Simulation summary

When a neutral missing Cu atom (v_Cu) (site 2 of 3) in Sr2Cu4GeP3 in P-4m2, #115 (40 atoms per supercell) is calculated with HSEsol, the density of states within about 0.4 eV of the Fermi energy is 0.265 states/eV per atom.
We ran revTPSS on a Cd dopant on a Ca site (Cd_Ca) in CaRhGe3 in I4mm, #107 (1 in every 5 substituted) and found that its density of states within about 0.4 eV of the Fermi energy is 0.370 states/eV per atom.
When a sheet of Hf2TiSe4Te2 is calculated with MS-PBEl (remark: doubtful), the density of states within about 0.4 eV of the Fermi energy is 0.237 states/eV per atom.
We ran LDA on MgZrAl in P-62m, #189 and found that its density of states within about 0.4 eV of the Fermi energy is 0.596 states/eV per atom.
When Ti2AlC in R3m is calculated with HSE06, the density of states within about 0.4 eV of the Fermi energy is 0.276 states/eV per atom.
When Co2Ni3Si10 in Immm is calculated with revTPSS, the density of states within about 0.4 eV of the Fermi energy is 0.169 states/eV per atom.
When Y substituting for Mo in MoAl5 in C2/c (1 in 6) is calculated with PBEsol, the density of states within about 0.4 eV of the Fermi energy is 0.270 states/eV per atom.
When Zr2Ta2NbFe in C2/m, #12 is calculated with BEEF-vdW, the density of states within about 0.4 eV of the Fermi energy is 0.920 states/eV per atom and the mixing enthalpy with respect to R-3m Zr2Nb3Fe and R-3m Zr2Ta3Fe is 0.453 meV/atom.
We ran LDA on a F dopant on an O site (F_O) (next to 2 Ru) in Ba2TaRuO6 in Cmmm, #65 (1 in every 18 substituted) and found that its density of states within about 0.4 eV of the Fermi energy is 0.263 states/eV per atom, its near-E_F spin polarization is -5.26 %, its total spin magnetic moment of the cell is 1.895 μ_B and its maximum local spin moment is 0.704 μ_B.
When CdPbAsSb in Cc, #9 is calculated with r2SCAN, the density of states within about 0.4 eV of the Fermi energy is 0.125 states/eV per atom.
We ran r2SCAN on a vanadium dopant on a Mo site in NbMoGe4 in C2/m, #12 (1 in every 6 substituted) and found that its density of states within about 0.4 eV of the Fermi energy is 0.314 states/eV per atom.
We ran HISS on a Zn dopant on an In site (Zn_In) (next to 4 Ag and 8 Ti) in Ti4AgIn3 in Fmmm, #69 (1 in every 12 substituted) and found that its density of states within about 0.4 eV of the Fermi energy is 0.627 states/eV per atom.
We ran HSE06 on a Cs dopant on a Ba site (Cs_Ba) in Ba2TmNbO6 in Fm-3m, #225 (1 in every 8 substituted) (remark: doubtful: the cells may be in different spin or electronic states, so their differences needn't come from the stated change) and found that its density of states within about 0.4 eV of the Fermi energy is 0.277 states/eV per atom.
When PdGa5 in I4/mcm, #140 is calculated with r²SCAN+rVV10 (remark: doubtful), the density of states within about 0.4 eV of the Fermi energy is 0.216 states/eV per atom.
When Al substituting for Fe in WFe2Ni in P4/mmm (1 in 16) is calculated with PBEsol, the density of states within about 0.4 eV of the Fermi energy is 0.867 states/eV per atom, the near-E_F spin polarization is -10.64 %, the total spin magnetic moment of the cell is 6.069 μ_B and the maximum local spin moment is 0.994 μ_B.
We ran HISS on a Bi dopant on a Ge site (Bi_Ge) (site 6 of 6) in SnSi6CGe6 in Cm, #8 (1 in every 18 substituted) and found that its density of states within about 0.4 eV of the Fermi energy is 0.047 states/eV per atom.